First-principles data

InAs, point defect Sb_{As}, under the most favorable growth conditions for the defect | r2SCAN+rVV10 with HSE06 band edges | E_form (E_F at midgap) 0.18 eV